First-principles data

PBE+U gives Cs2Cr2V2O9 (P1, triclinic) an enthalpy of formation of -2.2 eV atom⁻¹.
CHGNet 0.3.0 (machine-learned potential) gives SnGeSTe (R3m, rhombohedral) (-3.6% biaxial strain in the (0001) plane) a lowest Γ-point phonon frequency excluding acoustic modes (imaginary reported as negative) of -69.19 cm⁻¹.
GGA-PBEsol predicts that Ni3Cu3Sn2 (R-3m, rhombohedral) (at 10 GPa) has an average volume per atom of 13 Å³ per atom.
HSEsol predicts that Sc3In2Al3N8 (Cm, monoclinic) (Cm order with 50% unlike pairs) has a computed energy band gap of 2.3 eV.
revPBE gives NiHgSi4 (P4/mmm, tetragonal) (at 6 GPa) an average volume per atom of 16 Å³ per atom.
PBE+D3 gives SbGaP2 (P3m1) a computed energy band gap of 0.0 eV.
PBE0 predicts that hexagonal InGaO3 (P63/mmc) has a computed energy band gap of 4.0 eV. Experimentally, InGaO3 (β-Ga2O3 type, C2/m) has a band gap of 3.3 eV (approximate).
optB88-vdW gives Ga5BN4Sb2 (P3m1, trigonal) an enthalpy of formation of -0.2 eV atom⁻¹.
LAK gives Ni3Al (trinickel aluminide) (Fm-3m, cubic) an average volume per atom of 11 Å³ per atom.
GGA-PBE gives Ta2Nb2CN3 (P-6m2, hexagonal) (-0.8% biaxial strain in the (0001) plane) an average volume per atom of 11 Å³ per atom.
optB88-vdW predicts that FeB-type titanium monosilicide (Pnma, orthorhombic) has a DOS within ~0.2 eV of E_F of 0.318 states/eV per atom.
PBE+D3(BJ) gives orthorhombic SiS2 (Ibam) a lowest Γ-point phonon frequency excluding acoustic modes (imaginary reported as negative) of 85.06 cm⁻¹.